- substitutional silicon on an niobium site in a-NbN, site average: PBEsol on r²SCAN geometries (remark: not checked against measurements; a learned potential made the glass; some hops end in hardly any well; sites were chosen for an easy hop of the host's atom) migration barrier into a neighboring Nb vacancy 1.24 eV
- substitutional beryllium on an niobium site in a-NbN, site average: PBEsol on r²SCAN geometries (remark: not checked against measurements; a learned potential made the glass; some hops end in hardly any well; sites were chosen for an easy hop of the host's atom) migration barrier into a neighboring Nb vacancy 0.83 eV